Relaxed structures from a DFT study of interstitial H near the interface of HfO2 on GaN(0001)

They can include metastable forms and reference structures, such as a clean host or a free molecule. Learned potentials proposed many of the starting structures, and made any amorphous part.

A periodic cell (Ga75H5Hf36N75O73, net moment 1 μB), relaxed in r2SCAN:
264
Lattice="11.4785 0 0 -0.4415 11.47 0 0.3635 -0.1144 23.3649" pbc="T T T"
N 6.728 0.487 0.046
N 0.635 1.783 0.11
N 8.945 2.722 0.058
N 5.766 3.495 0.083
N 10.281 7.94 0.057
N 1.009 10.343 0.068
N 2.594 4.089 0.191
N 4.881 6.478 0.169
N 7.031 8.7 0.181
N 4.18 9.425 0.182
N 3.673 1.079 0.308
N 11.073 4.892 0.324
N 8.029 5.71 0.264
N 1.885 7.124 0.252
N 9.36 11.038 0.254
Ga 0.565 8.517 0.71
Ga 8.853 9.17 0.678
Ga 2.818 10.687 0.738
Ga 8.492 0.941 0.752
Ga 5.407 1.722 0.836
Ga 10.725 3.006 0.787
Ga 7.535 3.878 0.802
Ga 4.395 4.668 0.787
Ga 5.862 10.141 0.827
Ga 0.14 0.065 0.904
Ga 2.293 2.31 0.945
Ga 9.807 6.247 0.87
Ga 1.395 5.385 0.985
Ga 6.655 6.935 0.963
Ga 3.59 7.727 0.963
N 8.486 0.842 2.714
N 0.526 8.474 2.71
N 8.907 9.215 2.686
N 2.749 10.743 2.729
N 0.088 0.045 2.811
N 5.395 1.611 2.771
N 10.695 3.095 2.756
N 7.588 3.889 2.758
N 4.465 4.652 2.764
N 9.789 6.18 2.798
N 5.845 10.045 2.778
N 2.294 2.332 2.858
N 1.392 5.402 2.885
N 6.686 6.929 2.858
N 3.604 7.707 2.871
Ga 6.733 0.343 3.41
Ga 3.635 1.041 3.414
Ga 8.922 2.606 3.403
Ga 5.815 3.395 3.411
Ga 10.238 7.98 3.397
Ga 7.159 8.744 3.408
Ga 4.08 9.507 3.424
Ga 0.991 10.23 3.405
Ga 9.335 10.991 3.377
Ga 0.514 1.829 3.458
Ga 2.733 4.123 3.471
Ga 11.092 4.877 3.451
Ga 8.031 5.658 3.454
Ga 4.914 6.412 3.467
Ga 1.817 7.211 3.457
N 9.344 10.978 5.339
N 6.721 0.289 5.354
N 3.621 1.036 5.36
N 0.509 1.814 5.395
N 8.919 2.576 5.363
N 5.823 3.354 5.359
N 2.726 4.11 5.408
N 11.1 4.867 5.4
N 8.026 5.642 5.395
N 4.93 6.406 5.403
N 1.828 7.173 5.403
N 10.227 7.939 5.36
N 7.15 8.701 5.364
N 4.065 9.463 5.373
N 0.964 10.218 5.364
Ga 11.546 0.018 5.997
Ga 8.481 0.784 6.005
Ga 5.392 1.553 5.976
Ga 2.288 2.307 5.996
Ga 10.671 3.086 6.049
Ga 7.594 3.847 6.004
Ga 4.5 4.619 6.015
Ga 1.389 5.383 6.032
Ga 9.791 6.158 6.031
Ga 6.698 6.925 6.027
Ga 3.601 7.683 6.022
Ga 0.501 8.441 6.03
Ga 8.905 9.206 6.025
Ga 5.829 9.972 6.006
Ga 2.732 10.722 6.002
N 5.396 1.516 7.914
N 2.285 2.289 7.938
N 2.722 10.697 7.948
N 11.541 0.011 7.953
N 8.477 0.748 7.962
N 10.679 3.07 8.02
N 7.599 3.822 7.954
N 4.503 4.598 7.951
N 1.387 5.357 7.995
N 9.783 6.13 7.991
N 6.688 6.904 7.986
N 3.59 7.653 7.98
N 0.487 8.409 7.987
N 8.897 9.186 7.987
N 5.815 9.937 7.956
Ga 3.629 1.02 8.534
Ga 5.82 3.296 8.536
Ga 6.705 0.237 8.59
Ga 0.539 1.772 8.609
Ga 8.9 2.523 8.593
Ga 2.739 4.069 8.55
Ga 8.01 5.616 8.595
Ga 4.917 6.38 8.609
Ga 1.825 7.145 8.615
Ga 4.057 9.434 8.601
Ga 0.944 10.204 8.565
Ga 9.358 10.953 8.646
Ga 11.098 4.869 8.654
Ga 10.196 7.908 8.659
Ga 7.135 8.688 8.654
N 6.708 0.199 10.539
N 3.651 1.004 10.457
N 5.822 3.259 10.46
N 2.776 4.032 10.487
N 7.98 5.585 10.545
N 0.935 10.189 10.499
N 0.568 1.761 10.595
N 8.896 2.476 10.569
N 4.884 6.359 10.577
N 1.8 7.114 10.602
N 10.179 7.882 10.623
N 7.117 8.681 10.614
N 4.038 9.417 10.56
N 9.376 10.934 10.617
N 11.103 4.857 10.673
Ga 5.405 1.497 11.141
Ga 2.382 2.263 11.121
Ga 10.671 3.029 11.086
Ga 7.554 3.78 11.059
Ga 4.536 4.531 11.124
Ga 1.473 5.269 11.131
Ga 0.466 8.439 11.12
Ga 2.707 10.714 11.061
Ga 11.579 -0.036 11.248
Ga 8.441 0.665 11.19
Ga 6.673 6.89 11.157
Ga 3.566 7.656 11.191
Ga 9.697 6.118 11.311
Ga 5.771 9.943 11.29
Ga 8.878 9.162 11.367
O 2.49 10.985 12.849
O 5.381 1.264 12.94
O 10.58 2.773 12.945
O 7.506 3.62 12.926
O 4.831 4.193 12.949
O 2.095 5.213 12.939
H 8.854 9.255 12.92
O 2.528 2.325 13.015
O 6.401 6.843 13.003
O 0.617 8.586 12.998
O 0.327 0.01 13.132
O 8.293 0.567 13.133
O 9.188 6.202 13.08
O 3.375 7.829 13.085
O 5.627 9.907 13.157
Hf 0.691 1.863 13.934
Hf 8.807 2.423 13.919
Hf 1.517 6.977 13.865
Hf 3.954 0.753 14.115
Hf 6.46 5.052 14.098
Hf 5.118 7.976 14.179
Hf 3.363 4.288 14.33
Hf 1.235 10.126 14.32
O 11.409 5.907 14.636
O 4.708 5.981 14.632
Hf 6.903 10.986 14.661
O 6.831 8.915 14.95
Hf 9.406 6.139 15.008
O 1.476 3.338 15.123
O 8.87 4.062 15.072
O 3.099 10.364 15.126
O 1.893 0.768 15.165
O 10.466 1.774 15.356
O 4.024 2.446 15.415
O 2.393 5.834 15.399
O 5.582 0.321 15.53
O 1.442 8.209 15.459
O 7.766 1.67 15.595
O 7.413 6.309 15.642
O 6.003 4.038 15.788
O -0.114 10.124 15.808
O 8.573 10.622 15.885
O 4.285 8.28 16.115
O 9.697 7.873 16.238
Hf 0.665 4.837 16.264
Hf 10.691 0.116 16.655
Hf 5.994 2.147 16.695
Hf 7.797 8.671 16.652
O 9.956 5.21 16.816
Hf 4.198 10.285 16.811
Hf 2.524 2.062 16.887
Hf 9.286 3.057 16.938
Hf 2.958 7.012 16.985
O 6.261 10.104 17.071
Hf 0.026 8.518 17.159
O 2.405 4.147 17.251
O 4.544 5.718 17.317
Hf 6.561 5.391 17.44
O 0.742 6.481 17.432
O 0.877 1.189 17.641
O 7.461 3.395 17.629
O 11.314 3.541 17.575
O 3.528 0.357 17.66
O 2.055 8.796 17.855
O 9.777 1.352 18.021
O 6.768 7.441 17.956
O 4.257 2.642 18.168
O 10.654 10.143 18.176
O 6.116 0.843 18.349
O 8.214 9.445 18.633
Hf 3.646 4.565 18.837
Hf 10.348 5.575 18.764
O 8.386 5.792 18.759
O 4.45 9.718 18.802
O 2.968 6.574 19.078
O 10.63 7.559 19.095
Hf 6.403 10.458 19.1
Hf 11.497 2.28 19.204
O 5.734 4.71 19.251
O 1.849 3.253 19.53
O 9.887 3.644 19.49
Hf 4.302 0.929 19.595
Hf 2.882 8.771 19.691
Hf 7.835 7.501 19.761
Hf 9.666 10.397 19.907
O 11.391 0.546 20.324
O 2.444 10.63 20.304
O 8.355 0.063 20.373
O 6.459 8.882 20.457
O 5.263 11.362 20.705
O 5.408 2.348 20.768
O 1.458 7.872 20.949
O 9.094 8.63 20.932
O 3.806 4.626 21.006
O 9.981 5.82 21.032
O 2.792 1.478 21.102
O 4.064 7.841 21.087
O 11.226 9.764 21.117
O 7.772 3.244 21.152
Hf 5.967 4.284 21.165
O 6.816 6.368 21.188
Hf 10.919 7.727 21.239
O 11.418 2.916 21.319
O 1.204 5.225 21.332
Hf 7.042 1.199 21.414
Hf 9.673 3.854 21.493
Hf 1.042 11.306 21.501
Hf 1.932 3.3 21.592
Hf 2.722 6.395 21.626
Hf 5.778 8.032 22.102
H 8.266 5.839 22.641
H 9.785 10.958 22.603
H 3.981 1.076 22.659
H 0.201 4.98 22.705

A periodic cell (Ga75H5Hf36N75O73, charge -1), relaxed in r2SCAN:
264
Lattice="11.4785 0 0 -0.4415 11.47 0 0.3635 -0.1144 23.3649" pbc="T T T"
N 8.845 2.365 0.115
N 5.814 3.2 0.124
N 4.982 6.285 0.149
N 6.744 0.274 0.236
N 2.675 3.844 0.168
N 1.935 6.964 0.186
N 10.261 7.813 0.222
N 7.019 8.561 0.214
N 1.018 10.084 0.219
N 0.524 1.452 0.26
N 11.085 4.646 0.252
N 8.056 5.519 0.294
N 4.206 9.255 0.288
N 3.668 0.84 0.439
N 9.328 10.809 0.445
Ga 10.638 2.778 0.738
Ga 7.591 3.669 0.786
Ga 4.487 4.468 0.753
Ga 1.409 5.191 0.841
Ga 0.62 8.311 0.827
Ga 8.802 8.996 0.825
Ga 2.79 10.465 0.811
Ga 5.398 1.472 0.933
Ga 2.238 2.069 0.916
Ga 9.846 6.016 0.877
Ga 6.689 6.778 0.918
Ga 3.642 7.495 0.925
Ga 5.868 9.976 0.92
Ga 8.478 0.68 0.954
Ga -0.31 11.206 1.015
N 4.486 4.481 2.749
N 10.675 2.91 2.757
N 7.598 3.722 2.779
N 1.41 5.222 2.791
N 9.808 6.003 2.812
N 6.708 6.766 2.85
N 0.543 8.278 2.799
N 8.899 9.035 2.803
N 2.754 10.564 2.822
N 8.486 0.654 2.889
N 5.389 1.439 2.874
N 2.277 2.162 2.851
N 3.62 7.523 2.859
N 5.85 9.869 2.871
N -0.356 11.309 2.931
Ga 3.616 0.881 3.438
Ga 8.922 2.452 3.44
Ga 5.827 3.235 3.417
Ga 2.739 3.954 3.419
Ga 11.119 4.691 3.4
Ga 8.04 5.492 3.442
Ga 4.937 6.242 3.442
Ga 1.847 7.006 3.445
Ga 10.248 7.794 3.428
Ga 4.079 9.322 3.449
Ga 6.717 0.171 3.493
Ga 0.502 1.658 3.452
Ga 7.147 8.561 3.462
Ga 1.007 10.05 3.467
Ga 9.341 10.812 3.477
N 6.713 0.162 5.429
N 3.611 0.917 5.39
N 0.511 1.692 5.405
N 8.919 2.459 5.403
N 5.823 3.236 5.375
N 2.73 3.987 5.378
N 11.117 4.741 5.372
N 8.033 5.519 5.396
N 4.936 6.278 5.392
N 1.84 7.035 5.398
N 10.237 7.808 5.389
N 7.149 8.57 5.411
N 4.064 9.329 5.407
N 0.974 10.085 5.421
N 9.347 10.847 5.421
Ga 8.481 0.668 6.032
Ga 5.379 1.442 5.989
Ga 2.288 2.196 5.995
Ga 10.681 2.973 6.036
Ga 7.59 3.734 6.008
Ga 4.495 4.501 6.005
Ga 1.398 5.256 6.014
Ga 9.803 6.027 6.014
Ga 6.697 6.794 6.024
Ga 3.607 7.552 6.021
Ga 0.517 8.309 6.038
Ga 8.911 9.072 6.048
Ga 5.824 9.844 6.033
Ga 2.74 10.606 6.025
Ga 11.117 11.37 6.014
N 5.389 1.442 7.925
N 2.293 2.22 7.942
N 4.496 4.521 7.949
N 8.481 0.673 7.984
N 10.686 3 8.005
N 7.59 3.747 7.957
N 1.393 5.287 7.976
N 9.789 6.053 7.975
N 6.681 6.824 7.977
N 3.591 7.574 7.979
N 0.502 8.337 7.992
N 8.905 9.102 7.996
N 5.813 9.857 7.977
N 2.73 10.634 7.971
N 11.11 11.405 7.963
Ga 5.809 3.218 8.538
Ga 6.699 0.172 8.585
Ga 3.632 0.957 8.567
Ga 0.544 1.703 8.595
Ga 8.907 2.46 8.573
Ga 2.731 4.003 8.553
Ga 11.11 4.802 8.627
Ga 8.01 5.549 8.569
Ga 4.914 6.307 8.607
Ga 1.83 7.075 8.617
Ga 10.212 7.836 8.647
Ga 7.142 8.609 8.638
Ga 4.049 9.359 8.605
Ga 0.954 10.139 8.579
Ga 9.37 10.876 8.641
N 6.707 0.174 10.523
N 3.658 0.989 10.497
N 8.902 2.464 10.538
N 5.806 3.208 10.46
N 2.748 4.021 10.487
N 7.976 5.564 10.505
N 0.943 10.179 10.511
N 0.568 1.738 10.556
N 11.11 4.838 10.622
N 4.879 6.326 10.57
N 1.798 7.101 10.593
N 10.197 7.862 10.597
N 7.131 8.643 10.581
N 4.025 9.385 10.552
N 9.391 10.897 10.598
Ga 10.686 3.012 11.04
Ga 7.545 3.764 11.001
Ga 8.459 0.645 11.124
Ga 2.361 2.248 11.132
Ga 4.518 4.493 11.101
Ga 1.458 5.272 11.145
Ga 6.673 6.868 11.143
Ga 0.471 8.434 11.13
Ga 2.712 10.692 11.104
Ga 5.417 1.451 11.206
Ga 9.709 6.093 11.241
Ga 3.562 7.63 11.204
Ga 5.779 9.902 11.222
Ga 11.582 -0.036 11.255
Ga 8.885 9.129 11.351
O 10.616 2.865 12.888
O 7.46 3.69 12.853
O 4.755 4.173 12.915
H 8.845 9.235 12.9
O 2.466 11.063 12.867
O 8.342 0.64 13.018
O 5.462 1.166 13.025
O 2.45 2.437 13.009
O 1.999 5.324 12.957
O 9.226 6.269 12.982
O 6.395 6.921 12.974
O 0.6 8.671 12.999
O 0.299 0.135 13.116
O 3.35 7.912 13.076
O 5.627 9.906 13.063
Hf 8.798 2.517 13.809
Hf 1.509 7.116 13.939
Hf 0.665 1.98 13.983
Hf 6.389 5.091 14.029
Hf 3.902 0.809 14.193
Hf 5.101 8.053 14.178
Hf 3.3 4.393 14.304
Hf 1.162 10.255 14.357
O 4.628 6.029 14.519
Hf 6.739 11.199 14.468
O 11.376 6.1 14.688
O 8.916 4.181 14.931
Hf 9.32 6.289 14.912
O 6.642 9.185 15.05
O 1.877 0.852 15.127
O 1.411 3.484 15.231
O 3.055 10.454 15.158
O 10.389 1.901 15.3
O 3.939 2.582 15.33
O 7.667 1.813 15.364
O 2.365 5.967 15.46
O 7.326 6.342 15.473
O 1.332 8.389 15.515
O 5.543 0.368 15.572
O 5.963 4.142 15.713
O 11.164 10.281 15.716
O 8.343 10.906 15.911
O 9.501 8.122 15.983
O 4.271 8.327 16.056
Hf 0.62 5.065 16.347
Hf 5.963 2.267 16.621
Hf 10.577 0.285 16.678
O 9.862 5.426 16.746
Hf 7.682 9.073 16.707
Hf 9.288 3.22 16.776
Hf 2.496 2.284 16.937
Hf 4.042 10.327 16.936
Hf 11.151 8.6 17.028
Hf 2.947 7.161 17.082
Hf 6.593 5.511 17.341
O 4.55 5.839 17.265
O 0.732 1.381 17.415
O 5.995 10.087 17.426
O 3.534 0.603 17.522
O 7.494 3.552 17.491
O 2.251 4.4 17.483
O 0.689 6.767 17.497
O 11.144 3.789 17.655
O 6.918 7.537 17.834
O 2.513 9.095 17.821
O 4.409 2.95 17.855
O 9.697 1.59 17.974
O 10.592 10.28 18.143
O 6.152 1.125 18.323
O 9.988 7.727 18.639
O 8.102 9.762 18.695
Hf 3.785 4.74 18.848
Hf 10.167 5.691 18.772
O 8.251 5.731 18.889
Hf 11.636 2.391 19.148
O 3.039 6.729 19.102
O 2.288 2.448 19.167
O 5.803 5.028 19.192
O 4.285 10.529 19.224
Hf 6.352 10.853 19.325
Hf 4.257 1.265 19.443
Hf 7.894 7.686 19.635
Hf 2.766 9.28 19.797
O 10.385 3.879 19.93
Hf 9.618 10.538 19.944
O 11.18 0.765 20.192
O 1.834 10.891 20.184
O 4.605 3.112 20.394
O 6.382 9.055 20.466
O 8.442 0.185 20.562
O 1.633 4.904 20.568
O 1.228 8.111 20.583
O 5.873 0.703 20.835
O 10.223 6.23 20.835
O 9.098 8.742 20.921
O 7.483 3.299 21.043
Hf 6.064 4.63 21.087
O 6.871 6.568 21.134
O 3.973 5.226 21.186
O 3.857 8.172 21.196
O 0.812 2.693 21.323
Hf 2.479 6.653 21.339
O 3.088 1.345 21.433
Hf 2.84 3.326 21.442
O 11.028 10.141 21.415
Hf 11.364 4.611 21.507
Hf 10.908 8.046 21.526
Hf 1.199 0.434 21.555
Hf 7.433 1.466 21.767
H 0.639 6.385 22.042
Hf 5.734 8.068 22.046
H 8.412 5.508 22.642
H 4.022 0.794 22.779
H 9.773 10.712 22.795

A periodic cell (Ga75H5Hf36N75O73, charge -1), relaxed in r2SCAN:
264
Lattice="11.4785 0 0 -0.4415 11.47 0 0.3635 -0.1144 23.3649" pbc="T T T"
N 8.973 2.597 0.036
N 6.727 0.413 0.086
N 5.843 3.333 0.08
N 4.925 6.374 0.144
N 10.25 7.901 0.095
N 1 10.275 0.096
N 0.584 1.591 0.177
N 2.728 3.858 0.213
N 10.914 4.748 0.2
N 1.888 7.145 0.151
N 7.009 8.636 0.211
N 4.205 9.357 0.221
N 8.01 5.643 0.267
N 9.34 10.933 0.323
N 3.705 0.932 0.389
Ga 1.478 5.295 0.568
Ga 4.454 4.538 0.742
Ga 0.581 8.447 0.702
Ga 8.81 9.096 0.73
Ga 8.487 0.849 0.758
Ga 10.749 2.88 0.776
Ga 7.583 3.782 0.776
Ga 9.805 6.171 0.835
Ga 5.864 10.082 0.844
Ga 2.814 10.571 0.76
Ga 5.411 1.613 0.895
Ga 2.29 2.157 0.914
Ga 3.583 7.624 0.892
Ga 6.635 6.87 0.953
Ga -0.327 11.39 0.986
N 8.489 0.771 2.74
N 10.7 3.013 2.749
N 4.493 4.57 2.744
N 1.401 5.32 2.68
N 0.524 8.401 2.712
N 8.897 9.142 2.73
N 5.4 1.536 2.826
N 7.606 3.815 2.752
N 9.797 6.109 2.773
N 3.612 7.621 2.83
N 5.848 9.977 2.809
N 2.745 10.656 2.766
N 2.284 2.234 2.857
N 6.694 6.858 2.861
N -0.36 11.416 2.884
Ga 6.737 0.272 3.433
Ga 3.627 0.967 3.418
Ga 8.933 2.541 3.4
Ga 5.828 3.33 3.406
Ga 2.714 4.062 3.359
Ga 11.144 4.815 3.354
Ga 8.045 5.588 3.431
Ga 4.915 6.333 3.435
Ga 1.817 7.09 3.36
Ga 10.244 7.904 3.385
Ga 7.148 8.667 3.419
Ga 4.078 9.415 3.409
Ga 0.998 10.139 3.429
Ga 9.323 10.918 3.409
Ga 0.518 1.753 3.457
N 2.722 4.065 5.346
N 11.113 4.82 5.345
N 1.828 7.111 5.348
N 6.724 0.239 5.379
N 3.621 0.985 5.372
N 0.506 1.762 5.402
N 8.92 2.529 5.369
N 5.828 3.307 5.363
N 8.032 5.592 5.385
N 4.931 6.354 5.387
N 10.229 7.887 5.358
N 7.149 8.648 5.38
N 4.064 9.406 5.372
N 0.966 10.16 5.387
N 9.339 10.927 5.368
Ga 8.482 0.741 6.016
Ga 5.39 1.51 5.975
Ga 2.29 2.273 5.97
Ga 10.678 3.052 6.024
Ga 7.595 3.804 5.999
Ga 4.487 4.57 5.985
Ga 1.395 5.331 5.991
Ga 9.804 6.101 6.003
Ga 6.696 6.869 6.014
Ga 3.593 7.625 5.992
Ga 0.512 8.377 6.012
Ga 8.908 9.15 6.028
Ga 5.824 9.921 6.006
Ga 2.736 10.672 6.001
Ga 11.107 11.438 5.999
N 5.394 1.495 7.917
N 2.286 2.27 7.923
N 4.495 4.57 7.934
N 2.723 10.674 7.95
N 11.542 -0.017 7.956
N 8.478 0.725 7.971
N 10.679 3.051 8.005
N 7.596 3.799 7.953
N 1.388 5.332 7.97
N 9.788 6.101 7.975
N 6.687 6.873 7.979
N 3.585 7.625 7.962
N 0.493 8.38 7.977
N 8.903 9.156 7.989
N 5.813 9.912 7.957
Ga 3.624 1.001 8.533
Ga 5.815 3.277 8.537
Ga 2.734 4.048 8.547
Ga 6.702 0.218 8.59
Ga 0.539 1.753 8.595
Ga 8.902 2.506 8.588
Ga 11.105 4.848 8.645
Ga 8.015 5.594 8.591
Ga 4.911 6.353 8.596
Ga 1.826 7.118 8.608
Ga 7.135 8.663 8.641
Ga 4.051 9.407 8.596
Ga 0.946 10.179 8.566
Ga 9.36 10.93 8.649
Ga 10.204 7.878 8.652
N 6.704 0.205 10.536
N 3.643 1.006 10.457
N 5.816 3.26 10.464
N 2.764 4.035 10.487
N 7.983 5.586 10.543
N 0.933 10.193 10.503
N 0.562 1.763 10.572
N 8.892 2.483 10.558
N 4.878 6.355 10.565
N 1.798 7.116 10.594
N 10.185 7.876 10.617
N 7.119 8.681 10.594
N 4.032 9.415 10.551
N 9.375 10.935 10.616
N 11.106 4.858 10.663
Ga 2.369 2.263 11.129
Ga 10.67 3.028 11.083
Ga 7.55 3.782 11.067
Ga 4.524 4.529 11.133
Ga 6.668 6.895 11.144
Ga 0.468 8.446 11.133
Ga 2.707 10.716 11.082
Ga 8.441 0.673 11.189
Ga 5.394 1.495 11.154
Ga 1.473 5.278 11.151
Ga 3.564 7.657 11.197
Ga 11.579 -0.024 11.262
Ga 9.7 6.118 11.323
Ga 5.771 9.944 11.273
Ga 8.879 9.159 11.358
O 10.575 2.801 12.932
O 7.512 3.675 12.935
H 8.857 9.243 12.907
O 2.488 11.022 12.861
O 5.356 1.291 12.954
O 2.499 2.363 13.014
O 4.797 4.229 12.957
O 2.075 5.277 12.958
O 6.41 6.906 12.982
O 0.615 8.625 13.009
O 0.319 0.076 13.131
O 8.291 0.617 13.111
O 9.236 6.22 13.098
O 3.376 7.883 13.077
O 5.626 9.936 13.128
Hf 8.807 2.469 13.946
Hf 1.522 7.041 13.906
Hf 0.68 1.942 13.985
Hf 3.903 0.843 14.149
Hf 6.445 5.111 14.088
Hf 5.135 8.054 14.169
Hf 1.221 10.203 14.347
Hf 3.36 4.361 14.38
O 4.699 6.061 14.606
O 11.427 5.997 14.701
Hf 6.872 11.095 14.655
Hf 9.415 6.173 15.044
O 6.813 9.009 14.969
O 1.459 3.45 15.138
O 8.937 4.098 15.097
O 1.852 0.813 15.161
O 3.075 10.468 15.161
O 10.451 1.828 15.367
O 3.952 2.538 15.445
O 5.552 0.421 15.527
O 2.406 5.926 15.455
O 1.471 8.287 15.491
O 7.749 1.706 15.556
O 7.415 6.317 15.577
O 5.99 4.104 15.758
O 11.312 10.145 15.809
O 8.543 10.718 15.854
O 4.306 8.419 16.094
O 9.669 7.932 16.247
Hf 0.688 4.94 16.346
Hf 10.696 0.177 16.671
Hf 5.957 2.241 16.728
Hf 7.819 8.856 16.656
Hf 4.202 10.434 16.843
O 9.986 5.233 16.886
Hf 2.493 2.176 17.034
Hf 9.332 3.123 16.973
Hf 2.984 7.212 16.975
O 6.241 10.213 17.108
Hf -0.02 8.607 17.211
O 2.398 4.281 17.339
O 4.575 5.849 17.273
Hf 6.59 5.471 17.419
O 11.414 3.509 17.539
O 0.662 6.597 17.549
O 0.825 1.13 17.555
O 7.481 3.471 17.6
O 3.55 0.516 17.666
O 6.856 7.519 17.888
O 1.991 8.936 17.885
O 9.784 1.398 18.059
O 4.414 2.874 18.093
O 10.605 10.209 18.216
O 6.059 0.923 18.345
O 8.159 9.608 18.668
Hf 3.683 4.78 18.826
O 8.388 5.819 18.839
O 4.407 9.801 18.809
Hf 10.368 5.672 18.856
O 3.162 6.876 19.019
O 10.3 7.68 19.138
Hf 11.581 2.26 19.178
O 5.795 4.908 19.238
Hf 6.33 10.597 19.17
O 2.23 2.432 19.268
O 10.006 3.683 19.515
Hf 4.198 1.224 19.627
Hf 7.875 7.632 19.688
Hf 2.856 8.942 19.729
O 1.803 4.945 20.017
Hf 9.603 10.537 19.958
O 2.318 10.765 20.325
O 8.289 0.19 20.433
O 11.32 0.659 20.404
O 6.38 8.922 20.43
O 5.631 0.072 20.737
O 5.469 2.533 20.689
O 1.226 7.821 20.747
O 3.992 4.751 21.049
O 8.977 8.805 21.014
Hf 6.095 4.461 21.122
O 10.194 5.832 21.072
O 0.23 3.065 21.239
O 7.88 3.377 21.196
O 6.908 6.472 21.173
O 3.926 7.935 21.217
O 11.155 9.897 21.205
Hf 2.509 6.407 21.326
Hf 10.766 7.892 21.308
O 2.927 1.507 21.435
Hf 6.99 1.345 21.498
Hf 2.226 3.479 21.452
Hf 9.857 3.853 21.546
Hf 1.446 0.003 21.63
Hf 5.74 8.014 22.065
H 8.25 5.77 22.644
H 3.998 0.945 22.738
H 0.305 4.866 22.674
H 9.817 10.809 22.677
